At the DFT-PBEsol level, BaN6 in P21/m shows an elastic Debye temperature θ_D of 260.9 K.
According to DFT-r2SCAN, HfGe2SiO8 in Cmmm has a mean atomic volume of 9.7 Å³/atom.
In experiments on SeO3 (tetragonal, P-421c), the density is 3.44 g/cm³ (298 K). According to DFT-r2SCAN, SeO3 in P6322 has a density ρ of 5.746 g cm⁻³, a mean nearest-neighbour distance of 1.833 angstrom, an a-axis lattice constant of 4.510 angstrom, a unit-cell parameter c of 4.166 angstrom and an avg. NN distance at the Se site (6 neighbors) of 1.833 angstrom.
At the DFT-r2SCAN level, IrSbTe in P213 (+2% biaxial strain in the (111) plane, other dimensions held) shows a m_h* (harmonic average over directions) of 0.291 m_e, an E_strained − E_unstrained of 16.64 meV atom⁻¹ and an avg. in-plane stress (+ = tension) of 5.695 GPa.